PBEsol run on CuAgCr2Sn2Se8 [#44] finished: net magnetic moment μ = 0.42 μB per atom
PBEsol run on MnCoPd2Ni8 [#2] finished: net magnetic moment μ = 0.89 μB per atom
HSE06+D3(BJ) run on VSnS4 [C2/m], sheet, 1 layer finished: net magnetic moment μ = 0.17 μB per atom
PBEsol+SOC run on DyAu2In [Fm-3m] finished: net magnetic moment μ = 1.16 μB per atom
TM run on GdCu2Si2 [#139] finished: net magnetic moment μ = 1.40 μB per atom
HSE12 run on Co2PtNi3Al6, (100)-oriented film, ~12 Å slab cut parallel to the {102} planes of the tetragonal parent structure finished: net magnetic moment μ = 0.29 μB per atom
r²SCAN+rVV10 run on La3CrAl3Ge2(10-10) [#189], 12.4 Å thick finished: net magnetic moment μ = 0.42 μB per atom
PBEsol run on V3CrPt12 [Im-3m] finished: net magnetic moment μ = 0.40 μB per atom
HSE06 run on cobalt antimonate (CoSb2O6) [#162], (10-11) facet, 9.4 Å thick (remark: not the ground state) finished: net magnetic moment μ = 0.33 μB per atom
r²SCAN+rVV10 run on NbFe2Te3 [#11], nanosheet, 2L finished: net magnetic moment μ = 0.78 μB per atom
PBEsol+U+SOC run on Cr2AsPS8 [#8] finished: net magnetic moment μ = 0.50 μB per atom
PBEsol run on Ti2Cr2CuTe8 [#44] finished: net magnetic moment μ = 0.45 μB per atom
HSE06 run on CeScSb [#139] finished: net magnetic moment μ = 0.65 μB per atom
HSE06 run on NbFe4Pt5 [#123] finished: net magnetic moment μ = 1.51 μB per atom
r2SCAN run on Co3Ga(100) [#139], 5.4 Å thick finished: net magnetic moment μ = 1.32 μB per atom
PBEsol run on L12 CoNi3 [#221] finished: net magnetic moment μ = 0.92 μB per atom [experiment: CoNi3 (Fm-3m): saturation moment per atom 0.9 μB (extrapolated to 0 K and infinite field, magnetic induction)]